Calculated properties

| crystal | symmetry | case | method | remark | result |
|---|---|---|---|---|---|
| (101)-oriented α-cristobalite SiO2 with 4.9 single surface silanol groups per square nanometer | - | etch step (*O)3SiF + HF(g) + iPrOH(g) → (*O)2SiF2 + *OH + CH3(CH(CH3)(OH))(g) (HF breaking the Si-O back bond, with iPrOH as the proton's relay), 1.63 nm² supercell | r²SCAN+rVV10 | - | vacuum-aligned HOMO level of the starting slab -8.21 eV; E_LUMO (slab, before reaction, vs. vacuum) -1.53 eV; difference in outward supercell dipole between the transition state and the starting surface (TS minus surface) 0.51 e Å |
| BHN(CH3)2* → BN(CH3)2* + H* on Mo(110) | - | - | r²SCAN+rVV10//rev-vdW-DF2 | not checked against measurements | reaction energy E_rxn, non-interacting separate adsorbates -0.11 eV |
| an extra Ru atom in amorphous Y2Si2O7 | - | charge 0, mean over cells' lowest sites | HSE06 on r²SCAN geometries | not checked against measurements; a learned potential made the glass | dissolution energy with respect to a free Ru atom -1.76 eV |
| a free-standing (-111) film of 5 cation layers cut from monoclinic (P21/c) HfO2 | - | with 4 × (O replaced by NH) on each face per 44 Å² cell | one-shot HSE06 on r²SCAN+rVV10 orbitals and geometries | not checked against measurements | surface formation energy (mean of both faces, relative to the crystal and free NH3 and H2O at 0 K) 2.7 J m-2; E − E_ref (ref.: bulk monoclinic P21/c with isolated NH3 and H2O at 0 K) 733.9 meV per cation; ΔE per O → NH substitution vs. the bare slab (NH3 in, H2O out, negative if favorable) 1.067 eV |
| low-density a-InGaZnO4 model with ρ = 5.24 g·cm⁻³ | - | O atom (bonded to 2 Ga and 1 Zn; 3.65 Å from the defect) at an O vacancy holding two H (charge +2; as one H on metal and a hydroxyl; the missing O was bonded to 2 Ga and 1 Zn; nearest metals Ga at 1.7 Å, Ga at 1.9 Å, In at 4.0 Å, Ga at 4.0 Å and Zn at 4.2 Å) | HSE06 on r²SCAN geometries | such values missed their lab check; a learned potential made the glass; the sign means little, as η is near 1 | ¹⁷O quadrupole coupling constant (C_Q) -4.50 MHz |
| otherwise H-covered Si(001) with a (2×1) reconstruction | - | reaction Si2H6(g) → SiH3* + SiH3* (dissociative adsorption) at the two atoms of one dimer (bare Si and bare Si), surface cell area 2.36 nm² | transition-state theory on HSE06-D3(BJ)//r²SCAN+rVV10 with a CCSD(T) cluster correction | r2SCAN+rVV10 missed its lab check on barriers | log10 of the number of barrier crossings per second per free site from the gas at 1 Torr, 400 °C -0.1; log10 of the number of barrier crossings per second per free site from the gas at 1 Torr, 600 °C 0.5; log10 of the number of barrier crossings per second per free site from the gas at 1 Torr, 800 °C 0.9; log10 of the number of barrier crossings per second per free site from the gas at 1 Torr, 1000 °C 1.2; log10(k/s⁻¹) from the adsorbed state at 400 °C 7.8; log10(k/s⁻¹) from the adsorbed state at 600 °C 9.0 |
| In-Ga-Zn oxide (amorphous, 2:2:1 metal atomic ratio) | - | Ga atom (bonded to 5 O at 1.82 to 2.07 Å), quenched sample no. 7, free of defects | r²SCAN with semicore states | such values missed their lab check; a learned potential made the glass | ⁷¹Ga NMR quadrupolar coupling parameter C_Q -17.7 MHz |
| acac-covered CoSi2(110) with Co/Si termination | - | 1.21 nm² cell, acac: acetylacetonate | RPBE//rev-vdW-DF2 | not checked against measurements; the surface itself rearranges | average formation energy per adsorbate at a coverage of 4.1 nm⁻², relative to gas-phase CH4, H2O and H2 6.90 eV |
| W | Im-3m | Pt on W's site at the top of the slip by 1/2[1-11] on (110) | r2SCAN meta-GGA | not checked against measurements; the reference site may not be converged | segregation energy at the site closest to the fault plane (negative = bound) -1.291 eV; change in fault energy per 1% of sites, estimated for a dilute random solid solution -73.7 mJ/m² |
| bismuth-doped HfO2, antipolar orthorhombic phase (Pbca), 12.5% of cation sites doped, 3.12% of oxygen sites vacant as compensation | - | σ = 0, single SQS configuration, Hf28Bi4O62 | DFT (PBEsol) | not checked against measurements | shortest edge length of the pseudo-cubic unit cell 5.073 angstrom; pseudocubic lattice parameter b_pc, with a_pc ≤ b_pc ≤ c_pc 5.117 angstrom; max(a_pc, b_pc, c_pc) 5.252 angstrom |
| O2* on O-precovered Ru(0001), 9.8 O nm⁻² | - | 1.02 nm² surface supercell | optB88-vdW//rev-vdW-DF2 | the same calculation in rev-vdW-DF2 missed its lab check on clean surfaces | E_ad (negative = bound) -1.36 eV |
| In-Ga-Zn oxide (amorphous, 2:1:1 metal atomic ratio) | - | In atom (bonded to 5 O; 3.42 Å from the defect) at interstitial H (charge +1; as a hydroxyl; nearest metals Ga at 2.5 Å, In at 2.6 Å, In at 2.6 Å, Zn at 2.8 Å and In at 2.9 Å) | r2SCAN meta-GGA | not checked against measurements; a learned potential made the glass; without the cell's charged background, about 0.2 eV higher per unit of positive charge; with the core hole its sign may differ | In 1s XPS binding energy shift (initial-state approximation) referenced to the mean of all In sites in the defect-free film 0.26 eV; defect-induced initial-state shift in the In 1s binding energy of the same atom 0.23 eV |
| amorphous Si3N4 with surface densities of 4.3 NH2 and 4.3 NH per nm² | - | reaction N-H* + Hf(MeCp)2Me2 → N-Hf(MeCp)2Me* + CH4 (Hf(MeCp)2Me2 = dimethylbis(methylcyclopentadienyl)hafnium) at a full inhibitor layer of acetylacetone (enol) (bound by Hacac + NH2* → C5H7O2* + NH3; 3.4 per nm²), less one molecule per cell,, lateral cell area 1.16 nm², under 10 Pa of gas | transition-state theory on r²SCAN+rVV10 | not checked against measurements; a spectator ligand has slipped on or left its metal; its edge-sharing tetrahedra may be unusually reactive; one patch of a glass that a learned potential made; the slab has a lower form; with estimated vibrations | log10(r_net / s⁻¹) per site at 150 °C, competing reactions neglected -22.7; log10(r_net / s⁻¹) per site at 250 °C, competing reactions neglected -19.0; log10(r_net / s⁻¹) per site at 350 °C, competing reactions neglected -16.5 |
| [Cu(C2H6O7P2)(H2O)]⁻ anion in water | - | distorted T-shaped, singlet, ligand bound by 2 phosphoryl O, protonated at alcohol O and phosphoryl O ×2; ligand, in any protonation state: 1-hydroxyethane-1,1-diphosphonate | ωB97M-V/SMD//B3LYP-D4 with no outer waters | - | ε_HOMO -8.433 eV; E_LUMO (possibly a diffuse state) 0.593 eV; ΔG_solv (implicit solvent) -347.4 kJ mol⁻¹; dipole moment (origin at the center of mass) 15.31 D |
| AlN(10-10), with one F on each top Al and one H on each top N | - | - | r²SCAN+rVV10 | a thin slab's edges, which may be those of its other face | valence band maximum relative to vacuum -8.53 eV; conduction band edge energy on the absolute vacuum scale -3.27 eV |
| indium zinc oxide (amorphous, 1 In per 3 Zn) | - | O atom (of a hydroxyl; neighbours Zn at 1.97 Å (which has 4 O), Zn at 2.17 Å (5 O), Zn at 2.37 Å (5 O); H at 0.985 Å; 0.98 Å from the defect) at interstitial H (charge -1; as a hydroxyl; nearest metals Zn at 2.3 Å, Zn at 2.4 Å, Zn at 2.5 Å, Zn at 2.7 Å and Zn at 2.9 Å) | HSE06 ΔSCF on r²SCAN geometries | a learned potential made the glass; it may ionize in a larger cell; metals trap two of the electrons, and in HSE06 such forms are almost never as stable as charge +1; includes a lasting rearrangement of the glass; without the cell's charged background, about 0.2 eV higher per unit of positive charge | O 1s binding energy relative to the average for oxygen in the defect-free film 0.09 eV |